First-principles data

Task: estimate the GGA-PBEsol result for Pd4Cu3Zn (Im-3m).
Answer: smallest principal value of the phonon-limited resistivity tensor at 300 K 2.88 micro-ohm cm, ratio of the largest to the smallest principal resistivity 1.00, phonon contribution to the electrical resistivity at 77 K (Ziman formula) 0.47 micro-ohm cm, phonon-limited temperature coefficient of resistivity α (300 K) 0.359 % per K, Drude relaxation time at 300 K 62.0 fs and Drude plasma frequency ωp from PBEsol 5.24 eV

Task: estimate the r²SCAN result for RbAlSn (P4/nmm).
Answer: smallest principal value of the phonon-limited resistivity tensor at 300 K 43.08 micro-ohm cm, ratio of the largest to the smallest principal resistivity 139.73, ρph(77 K) from Ziman's formula with r2SCAN 12.73 micro-ohm cm, r2SCAN phonon-limited TCR at 300 K 0.35 % per K, Drude momentum relaxation time at T = 300 K calculated with r²SCAN 10.2 fs and unscreened plasma frequency ωp from the r²SCAN functional 2.73 eV

Q: What does r²SCAN give for CrB-type CaSi (Cmcm, orthorhombic)?
A: The smallest principal value of the phonon-limited resistivity tensor at 300 K is 23.73 micro-ohm cm, the ratio of the largest to the smallest principal resistivity is 2.90, the ρph(77 K) from Ziman's formula with r2SCAN is 3.75 micro-ohm cm, the r2SCAN phonon-limited TCR at 300 K is 0.39 % per K, the Drude momentum relaxation time at T = 300 K calculated with r²SCAN is 18.2 fs and the unscreened plasma frequency ωp from the r²SCAN functional is 2.70 eV.

Task: estimate the r²SCAN result for Cu₂Li (I4/mmm, tetragonal).
Answer: smallest principal value of the phonon-limited resistivity tensor at 300 K 3.30 micro-ohm cm, ratio of the largest to the smallest principal resistivity 2.55, ρph(77 K) from Ziman's formula with r2SCAN 0.56 micro-ohm cm, r2SCAN phonon-limited TCR at 300 K 0.39 % per K, Drude momentum relaxation time at T = 300 K calculated with r²SCAN 20.1 fs and unscreened plasma frequency ωp from the r²SCAN functional 7.67 eV

Task: estimate the GGA-PBEsol result for NaPd2Si2 (I4/mmm).
Answer: smallest principal value of the phonon-limited resistivity tensor at 300 K 15.74 micro-ohm cm, ratio of the largest to the smallest principal resistivity 1.02, phonon contribution to the electrical resistivity at 77 K (Ziman formula) 2.46 micro-ohm cm, phonon-limited temperature coefficient of resistivity α (300 K) 0.377 % per K, Drude relaxation time at 300 K 12.1 fs and Drude plasma frequency ωp from PBEsol 5.05 eV

Task: estimate the GGA-PBEsol result for Hf₃NaP₄ (R3̄m, rhombohedral).
Answer: smallest principal value of the phonon-limited resistivity tensor at 300 K 44.33 micro-ohm cm, ratio of the largest to the smallest principal resistivity 3.89, phonon contribution to the electrical resistivity at 77 K (Ziman formula) 9.50 micro-ohm cm, phonon-limited temperature coefficient of resistivity α (300 K) 0.37 % per K, Drude relaxation time at 300 K 9.8 fs and Drude plasma frequency ωp from PBEsol 2.91 eV

Task: estimate the GGA-PBEsol result for RhLaSiH (P4/nmm, tetragonal).
Answer: smallest principal value of the phonon-limited resistivity tensor at 300 K 37.49 micro-ohm cm, ratio of the largest to the smallest principal resistivity 1.23, phonon contribution to the electrical resistivity at 77 K (Ziman formula) 5.85 micro-ohm cm, phonon-limited temperature coefficient of resistivity α (300 K) 0.40 % per K, Drude relaxation time at 300 K 11.1 fs and Drude plasma frequency ωp from PBEsol 3.32 eV

Q: What does GGA-PBEsol give for MgZrRh2 (Fm-3m)?
A: The smallest principal value of the phonon-limited resistivity tensor at 300 K is 10.14 micro-ohm cm, the ratio of the largest to the smallest principal resistivity is 1.00, the phonon contribution to the electrical resistivity at 77 K (Ziman formula) is 1.59 micro-ohm cm, the phonon-limited temperature coefficient of resistivity α (300 K) is 0.363 % per K, the Drude relaxation time at 300 K is 36.3 fs and the Drude plasma frequency ωp from PBEsol is 3.65 eV.

Task: estimate the GGA-PBEsol result for NiMgGe (P4/nmm, tetragonal).
Answer: smallest principal value of the phonon-limited resistivity tensor at 300 K 14.75 micro-ohm cm, ratio of the largest to the smallest principal resistivity 1.16, phonon contribution to the electrical resistivity at 77 K (Ziman formula) 2.71 micro-ohm cm, phonon-limited temperature coefficient of resistivity α (300 K) 0.36 % per K, Drude relaxation time at 300 K 9.4 fs and Drude plasma frequency ωp from PBEsol 5.81 eV

Task: estimate the GGA-PBEsol result for Mn₂VB₄ (Immm, orthorhombic).
Answer: smallest principal value of the phonon-limited resistivity tensor at 300 K 13.88 micro-ohm cm, mean spin polarisation of the phonon-limited current 19 %, magnitude of the mean spin polarization P of the phonon-limited conductivity 19 % and maximum spin polarization of the phonon-limited current over all directions 45 %

Task: estimate the GGA-PBEsol result for TaC (P6₃/mmc, hexagonal).
Answer: smallest principal value of the phonon-limited resistivity tensor at 300 K 25.22 micro-ohm cm, ratio of the largest to the smallest principal resistivity 1.31 and electrical resistivity of a square nanowire 8 nm wide at 300 K 45.0 micro-ohm cm

Q: What does r²SCAN give for Zn₅Ni₃ (P4/mmm, tetragonal)?
A: The smallest principal value of the phonon-limited resistivity tensor at 300 K is 5.34 micro-ohm cm, the ratio of the largest to the smallest principal resistivity is 1.56, the ρph(77 K) from Ziman's formula with r2SCAN is 1.11 micro-ohm cm, the r2SCAN phonon-limited TCR at 300 K is 0.36 % per K, the Drude momentum relaxation time at T = 300 K calculated with r²SCAN is 18.9 fs and the unscreened plasma frequency ωp from the r²SCAN functional is 6.07 eV.

Q: What does r²SCAN give for NiTe (R3̄m, rhombohedral)?
A: The smallest principal value of the phonon-limited resistivity tensor at 300 K is 18.86 micro-ohm cm.

Task: estimate the r²SCAN result for ZnCuNi (P4mm, tetragonal).
Answer: smallest principal value of the phonon-limited resistivity tensor at 300 K 3.16 micro-ohm cm, ratio of the largest to the smallest principal resistivity 1.58, ρph(77 K) from Ziman's formula with r2SCAN 0.64 micro-ohm cm, r2SCAN phonon-limited TCR at 300 K 0.36 % per K, Drude momentum relaxation time at T = 300 K calculated with r²SCAN 29.3 fs and unscreened plasma frequency ωp from the r²SCAN functional 6.31 eV

Q: What does GGA-PBEsol give for BiPdCa (F4̄3m, cubic)?
A: The smallest principal value of the phonon-limited resistivity tensor at 300 K is 28.55 micro-ohm cm, the ratio of the largest to the smallest principal resistivity is 1.00, the phonon contribution to the electrical resistivity at 77 K (Ziman formula) is 5.91 micro-ohm cm, the phonon-limited temperature coefficient of resistivity α (300 K) is 0.34 % per K, the Drude relaxation time at 300 K is 8.6 fs and the Drude plasma frequency ωp from PBEsol is 4.46 eV.

Task: estimate the GGA-PBEsol result for PtLiH₂ (R3̄m, rhombohedral).
Answer: smallest principal value of the phonon-limited resistivity tensor at 300 K 3.04 micro-ohm cm, ratio of the largest to the smallest principal resistivity 136.08 and electrical resistivity of a square nanowire 8 nm wide at 300 K 8.6 micro-ohm cm

Q: What does GGA-PBEsol give for AlLa₃Cl₃ (Pm3̄m, cubic)?
A: The smallest principal value of the phonon-limited resistivity tensor at 300 K is 25.19 micro-ohm cm, the ratio of the largest to the smallest principal resistivity is 1.00, the phonon contribution to the electrical resistivity at 77 K (Ziman formula) is 4.21 micro-ohm cm, the phonon-limited temperature coefficient of resistivity α (300 K) is 0.363 % per K, the Drude relaxation time at 300 K is 32.3 fs and the Drude plasma frequency ωp from PBEsol is 2.45 eV.

Q: What does GGA-PBEsol give for ε-InNi (P6/mmm, hexagonal)?
A: The smallest principal value of the phonon-limited resistivity tensor at 300 K is 3.46 micro-ohm cm, the ratio of the largest to the smallest principal resistivity is 6.87 and the electrical resistivity of a square nanowire 8 nm wide at 300 K is 8.5 micro-ohm cm.

Task: estimate the GGA-PBEsol result for Zr₂UC₃ (Immm, orthorhombic).
Answer: smallest principal value of the phonon-limited resistivity tensor at 300 K 9.76 micro-ohm cm, ratio of the largest to the smallest principal resistivity 1.97, phonon contribution to the electrical resistivity at 77 K (Ziman formula) 0.85 micro-ohm cm, phonon-limited temperature coefficient of resistivity α (300 K) 0.469 % per K, Drude relaxation time at 300 K 23.0 fs and Drude plasma frequency ωp from PBEsol 3.98 eV

Q: What does GGA-PBEsol give for Re₂WTi (Fm3̄m, cubic)?
A: The smallest principal value of the phonon-limited resistivity tensor at 300 K is 9.74 micro-ohm cm, the ratio of the largest to the smallest principal resistivity is 1.00, the phonon contribution to the electrical resistivity at 77 K (Ziman formula) is 1.19 micro-ohm cm, the phonon-limited temperature coefficient of resistivity α (300 K) is 0.38 % per K, the Drude relaxation time at 300 K is 27.6 fs and the Drude plasma frequency ωp from PBEsol is 4.27 eV.

Q: What does GGA-PBEsol give for WMo3C4 (P-6m2)?
A: The smallest principal value of the phonon-limited resistivity tensor at 300 K is 8.10 micro-ohm cm and the ratio of the largest to the smallest principal resistivity is 1.16.

Q: What does GGA-PBEsol give for Bi₄AuRh (P4/mmm, tetragonal)?
A: The smallest principal value of the phonon-limited resistivity tensor at 300 K is 12.41 micro-ohm cm, the ratio of the largest to the smallest principal resistivity is 1.01, the phonon contribution to the electrical resistivity at 77 K (Ziman formula) is 2.65 micro-ohm cm, the phonon-limited temperature coefficient of resistivity α (300 K) is 0.343 % per K, the Drude relaxation time at 300 K is 14.1 fs and the Drude plasma frequency ωp from PBEsol is 5.28 eV.

Task: estimate the GGA-PBEsol result for RhAuZn2 (P4/mmm).
Answer: smallest principal value of the phonon-limited resistivity tensor at 300 K 8.18 micro-ohm cm, ratio of the largest to the smallest principal resistivity 1.25, phonon contribution to the electrical resistivity at 77 K (Ziman formula) 1.74 micro-ohm cm, phonon-limited temperature coefficient of resistivity α (300 K) 0.35 % per K, Drude relaxation time at 300 K 17.2 fs and Drude plasma frequency ωp from PBEsol 5.70 eV

Q: What does r²SCAN give for NiLaP (P6₃/mmc, hexagonal)?
A: The smallest principal value of the phonon-limited resistivity tensor at 300 K is 49.79 micro-ohm cm.

Q: What does GGA-PBEsol give for Cd₂LaSrGe₂ (P3̄m1, trigonal)?
A: The smallest principal value of the phonon-limited resistivity tensor at 300 K is 85.88 micro-ohm cm, the ratio of the largest to the smallest principal resistivity is 2.16, the phonon contribution to the electrical resistivity at 77 K (Ziman formula) is 23.69 micro-ohm cm, the phonon-limited temperature coefficient of resistivity α (300 K) is 0.34 % per K, the Drude relaxation time at 300 K is 7.4 fs and the Drude plasma frequency ωp from PBEsol is 2.51 eV.

Q: What does r²SCAN give for Zr6PtBi2 (P-62m)?
A: The smallest principal value of the phonon-limited resistivity tensor at 300 K is 22.10 micro-ohm cm, the ratio of the largest to the smallest principal resistivity is 6.38, the ρph(77 K) from Ziman's formula with r2SCAN is 9.05 micro-ohm cm, the r2SCAN phonon-limited TCR at 300 K is 0.35 % per K, the Drude momentum relaxation time at T = 300 K calculated with r²SCAN is 9.5 fs and the unscreened plasma frequency ωp from the r²SCAN functional is 3.19 eV.

Q: What does GGA-PBEsol give for PtCu (P63/mmc)?
A: The smallest principal value of the phonon-limited resistivity tensor at 300 K is 3.20 micro-ohm cm, the ratio of the largest to the smallest principal resistivity is 2.01, the Drude relaxation time at 300 K is 26.4 fs, the Drude plasma frequency ωp from PBEsol is 6.95 eV and the electrical resistivity of a square nanowire 8 nm wide at 300 K is 8.0 micro-ohm cm.

Task: estimate the GGA-PBEsol result for CuSe (F4̄3m, cubic).
Answer: smallest principal value of the phonon-limited resistivity tensor at 300 K 19.41 micro-ohm cm, ratio of the largest to the smallest principal resistivity 1.00, phonon contribution to the electrical resistivity at 77 K (Ziman formula) 3.88 micro-ohm cm, phonon-limited temperature coefficient of resistivity α (300 K) 0.35 % per K, Drude relaxation time at 300 K 7.2 fs and Drude plasma frequency ωp from PBEsol 5.91 eV

Task: estimate the r²SCAN result for AuCs₂ (I4/mmm, tetragonal).
Answer: smallest principal value of the phonon-limited resistivity tensor at 300 K 36.03 micro-ohm cm, ratio of the largest to the smallest principal resistivity 2.12, ρph(77 K) from Ziman's formula with r2SCAN 10.89 micro-ohm cm, r2SCAN phonon-limited TCR at 300 K 0.33 % per K, Drude momentum relaxation time at T = 300 K calculated with r²SCAN 25.4 fs and unscreened plasma frequency ωp from the r²SCAN functional 2.10 eV

Task: estimate the GGA-PBEsol result for Pd₂LaSi₂ (I4/mmm, tetragonal).
Answer: smallest principal value of the phonon-limited resistivity tensor at 300 K 11.54 micro-ohm cm, ratio of the largest to the smallest principal resistivity 2.36, phonon contribution to the electrical resistivity at 77 K (Ziman formula) 3.31 micro-ohm cm, phonon-limited temperature coefficient of resistivity α (300 K) 0.36 % per K, Drude relaxation time at 300 K 10.1 fs and Drude plasma frequency ωp from PBEsol 5.08 eV

Task: estimate the r²SCAN result for Hg₃Ba (P6₃/mmc, hexagonal).
Answer: smallest principal value of the phonon-limited resistivity tensor at 300 K 47.23 micro-ohm cm

Task: estimate the r²SCAN result for RhMg₂ (I4/mmm, tetragonal).
Answer: smallest principal value of the phonon-limited resistivity tensor at 300 K 4.96 micro-ohm cm, ratio of the largest to the smallest principal resistivity 1.40, ρph(77 K) from Ziman's formula with r2SCAN 0.94 micro-ohm cm, r2SCAN phonon-limited TCR at 300 K 0.371 % per K, Drude momentum relaxation time at T = 300 K calculated with r²SCAN 25.8 fs and unscreened plasma frequency ωp from the r²SCAN functional 5.56 eV